Simulation summary

PBEsol gives MgNaP<sub>3</sub>Zn<sub>3</sub> [R3m] a hole effective mass in the heaviest direction of 6.65 m0, a DOS effective mass m<sub>d</sub>* for holes of 1.35 m0, a VB1–VB2 splitting at the VBM of 0.00 eV, a closest approach in energy of the top valence band to the next lower band around the VBM of 0.00 eV and an n-type N<sub>v</sub>*K* of 3.3.
r2SCAN+rVV10 predicts that Br<sub>2</sub>GeITl [Cm] has a hole effective mass in the heaviest direction of 0.17 m0, a VB1–VB2 splitting at the VBM of 1.89 eV, a smallest splitting between the lowest and next conduction bands near the conduction band minimum of 0.28 eV, a closest approach in energy of the top valence band to the next lower band around the VBM of 1.80 eV, a splitting between the spin-up and spin-down conduction band minima of 0.00 eV and a splitting between the spin-up and spin-down valence band maxima of 0.00 eV.
r2SCAN+rVV10 predicts that alpha-Br<sub>3</sub>CsSn has a hole effective mass in the heaviest direction of 0.05 m0, a smallest splitting between the lowest and next conduction bands near the conduction band minimum of 0.00 eV, a splitting between the spin-up and spin-down conduction band minima of 0.00 eV, a splitting between the spin-up and spin-down valence band maxima of 0.00 eV and a heavier-carrier mean m* of 0.27 m0.
r2SCAN+rVV10 predicts that CsGeIBr2 [P31] has a hole effective mass in the heaviest direction of 0.19 m0, a VB1–VB2 splitting at the VBM of 1.74 eV, a smallest splitting between the lowest and next conduction bands near the conduction band minimum of 0.18 eV, a closest approach in energy of the top valence band to the next lower band around the VBM of 1.62 eV, a splitting between the spin-up and spin-down conduction band minima of 0.00 eV and a splitting between the spin-up and spin-down valence band maxima of 0.00 eV.
r2SCAN+rVV10 predicts that PbThI6 [P-31c] has a hole effective mass in the heaviest direction of 0.73 m0, a VB1–VB2 splitting at the VBM of 0.32 eV, a smallest splitting between the lowest and next conduction bands near the conduction band minimum of 0.11 eV, a closest approach in energy of the top valence band to the next lower band around the VBM of 0.21 eV and a limited DOS effective mass of electrons of 2.12 m0.
r2SCAN+rVV10 gives BiCrS<sub>3</sub> [R3c] a hole effective mass in the heaviest direction of 0.87 m0, a VB1–VB2 splitting at the VBM of 0.54 eV, a smallest splitting between the lowest and next conduction bands near the conduction band minimum of 0.00 eV and a closest approach in energy of the top valence band to the next lower band around the VBM of 0.39 eV.
r2SCAN predicts that Li<sub>5</sub>O<sub>5</sub>Pa [C2/m] has a hole effective mass in the heaviest direction of 5.70 m0, a VB1–VB2 splitting at the VBM of 0.29 eV, a smallest splitting between the lowest and next conduction bands near the conduction band minimum of 0.63 eV, a closest approach in energy of the top valence band to the next lower band around the VBM of 0.09 eV, a splitting between the spin-up and spin-down conduction band minima of 0.00 eV and a splitting between the spin-up and spin-down valence band maxima of 0.00 eV.
r2SCAN+rVV10 predicts that AlAuCd<sub>2</sub>Te<sub>4</sub> [I-42m] has a hole effective mass in the heaviest direction of 0.71 m0, a VB1–VB2 splitting at the VBM of 0.13 eV, a smallest splitting between the lowest and next conduction bands near the conduction band minimum of 1.33 eV, a closest approach in energy of the top valence band to the next lower band around the VBM of 0.06 eV, a splitting between the spin-up and spin-down conduction band minima of 0.00 eV and a splitting between the spin-up and spin-down valence band maxima of 0.00 eV.
r2SCAN gives GaPSi<sub>3</sub> [R3m] a hole effective mass in the heaviest direction of 0.60 m0, a VB1–VB2 splitting at the VBM of 0.03 eV, a smallest splitting between the lowest and next conduction bands near the conduction band minimum of 0.20 eV, a closest approach in energy of the top valence band to the next lower band around the VBM of 0.00 eV, a splitting between the spin-up and spin-down conduction band minima of 0.00 eV and a splitting between the spin-up and spin-down valence band maxima of 0.00 eV.
r2SCAN+rVV10 predicts that HgAsO3 [P63/mcm] has a hole effective mass in the heaviest direction of 1.83 m0, a VB1–VB2 splitting at the VBM of 0.83 eV, a smallest splitting between the lowest and next conduction bands near the conduction band minimum of 1.65 eV, a closest approach in energy of the top valence band to the next lower band around the VBM of 0.51 eV, a splitting between the spin-up and spin-down conduction band minima of 0.00 eV and a splitting between the spin-up and spin-down valence band maxima of 0.00 eV.
r2SCAN+rVV10 predicts that BrHfISe [Pnma] has a hole effective mass in the heaviest direction of 1.992 m0, a VB1–VB2 splitting at the VBM of 0.28 eV and a limited DOS effective mass of electrons of 1.46 m0.
r2SCAN gives BiIrTe [R3] a hole effective mass in the heaviest direction of 0.33 m0, a VB1–VB2 splitting at the VBM of 0.66 eV, a smallest splitting between the lowest and next conduction bands near the conduction band minimum of 0.00 eV, a closest approach in energy of the top valence band to the next lower band around the VBM of 0.34 eV and a r2SCAN n-type Fermi surface complexity factor N<sub>v</sub>*K* of 4.5.